* YCu2AlSi (I4mm): r2SCAN meta-GGA distance between the nearest copper and silicon atoms 2.36 angstrom, distance between the nearest copper and aluminum atoms 2.42 angstrom, distance between the nearest yttrium and silicon atoms 3.10 angstrom
* K3PaV2O8 (C2/m): r2SCAN meta-GGA V 3d PDOS per atom integrated over occupied states 3.1, DOS-weighted average of E − E_VBM over occupied V 3d states -4.43 eV, O 2p PDOS per atom integrated over occupied states 4.8, DOS-weighted average of E − E_VBM over occupied O 2p states -4.72 eV
* GdDySe2I2 (Pmm2): r²SCAN+rVV10 magnitude of the Gd spin magnetic moment with spin-orbit coupling, excluding Dy 4f moments 6.96 μ_B
* Tl3PbU3Se8 (R-3m): r²SCAN+rVV10 distance between the nearest uranium and selenium atoms 2.85 angstrom, distance between the nearest lead and selenium atoms 3.05 angstrom, distance between the nearest thallium and selenium atoms 3.28 angstrom
* Sr2Sc2(B2O5)(BO3)2 (P-1): r2SCAN meta-GGA C45 1.0 GPa, C46 -5.9 GPa, C56 32.2 GPa
* anti-Ruddlesden-Popper Ba4Sb2O: r²SCAN+rVV10 shear modulus G 23.3 GPa, Young's modulus (Y) 58.5 GPa, Poisson's ratio σ 0.25, volumetric mass density 5.35 g/cm3, hydrostatic bulk modulus 39.5 GPa, universal anisotropy index A^U 0.12
* LaAgGa3 (I-4m2): r2SCAN meta-GGA resistivity × MFP, worst axis 21.2 ×10⁻¹⁶ Ω m²
* C10H14MgN4O8 (P-1): r²SCAN+rVV10 distance between the nearest oxygen and hydrogen atoms 0.97 angstrom, distance between the nearest carbon and hydrogen atoms 1.08 angstrom, distance between the nearest carbon and oxygen atoms 1.25 angstrom, dNN(N–N) 1.32 angstrom, distance between the nearest carbon and nitrogen atoms 1.33 angstrom, distance between the nearest magnesium and oxygen atoms 2.04 angstrom
* Li2C2O4 (P2_1/c): r2SCAN meta-GGA energy spacing of the two uppermost valence bands 0.00 eV
* MgHf2Au2 (P4/mbm): r2SCAN meta-GGA plasma frequency ωp 3.50 eV, Fermi velocity vF (rms) 4.24 ×10⁵ m/s, figure of merit ρ0λ 17.9 ×10⁻¹⁶ Ω m², minimum plasma frequency 2.53 eV, maximum plasma frequency 4.89 eV, product of resistivity and electron mean free path along the most favourable axis 9.58 ×10⁻¹⁶ Ω m²
* Rh3ZnGa2 (P-3m1): r2SCAN meta-GGA electronic DOS at the Fermi energy 0.22 per eV per atom
* AgZn4Ga4 (I4/mmm): r2SCAN meta-GGA Ag 4d projected DOS at the Fermi level (states/eV per Ag atom) 0.056, Zn 3d projected DOS at the Fermi level (states/eV per Zn atom) 0.008, Ga 4s projected DOS at the Fermi level (states/eV per Ga atom) 0.12, Ga 4p projected DOS at the Fermi level (states/eV per Ga atom) 0.28
* FeNi15Cu4 (P4/mmm): r2SCAN meta-GGA Fe 3d projected DOS at the Fermi level (states/eV per Fe atom) 0.34, Ni 3d projected DOS at the Fermi level (states/eV per Ni atom) 0.76, Cu 3d projected DOS at the Fermi level (states/eV per Cu atom) 0.23
* La2AuGa3 (Pmm2): r2SCAN meta-GGA reflectivity for light of wavelength 450 nm 43 %, reflectivity for light of wavelength 550 nm 44 %, reflectivity for light of wavelength 633 nm 44 %, reflectivity for light of wavelength 650 nm 44 %
* Ca2ZrSnN4 (P2/m): r2SCAN meta-GGA C46 -4.9 GPa
* TlZn3GaO6 (R3m): r2SCAN meta-GGA electron effective mass for density of states calculations 0.21 mₑ, effective density of states at the conduction band edge at 300 K 2.4e+18 per cm³, splitting between the lowest and second-lowest conduction bands 1.66 eV, effective hole mass 2.6 mₑ, hole DOS effective mass 4.5 mₑ, VB effective density of states at 300 K 2.4e+20 per cm³
* BaNiZn (Pnma): r2SCAN meta-GGA ratio of absorption cross-section to particle volume for a small sphere suspended in water at wavelengths of 400 to 700 nm 25 μm²/μm³, ratio of absorption cross-section to particle volume for a small sphere suspended in water at wavelengths of 700 to 1350 nm 6.8 μm²/μm³
* V2Ru2Ge (R-3m): r2SCAN meta-GGA electronic DOS at the Fermi energy 0.44 per eV per atom
* Ba3GaAs3 (Pnma): r²SCAN+rVV10 shifted to the HSE06 gap static index of refraction (electronic only) 2.97, ion-clamped dielectric constant 8.83, index of refraction at 589 nm 3.59, long-wavelength birefringence 0.154, birefringence value (Δn) at λ = 589 nm 0.311, direct absorption edge (α = 1 μm⁻¹) 1.46 eV
* Zr8Fe3Cu (C222): r2SCAN meta-GGA calculated electronic band gap 0.0 eV
* Y3Zn (Immm): r2SCAN meta-GGA Y 4d PDOS per atom integrated over occupied states 2.2, mean energy of the filled yttrium 4d states measured from the Fermi level -1.04 eV, Zn 3d PDOS per atom integrated over occupied states 9.9, mean energy of the filled zinc 3d states measured from the Fermi level -7.07 eV
* Nb5Te (Cmmm): r2SCAN meta-GGA hyperbolic bandwidth 0.00 eV, mean ε2 over 800–2500 nm (interband only, no Drude term) 53
* Sr3IrO6 (P21/c): HSE06 hybrid DFT calculated electronic band gap 2.0 eV
* Fr2RbInF6 (Fm-3m): r2SCAN meta-GGA mean Fr Bader volume 40.5 Å³, mean Rb Bader volume 23.8 Å³, mean In Bader volume 11.0 Å³, mean F Bader volume 16.8 Å³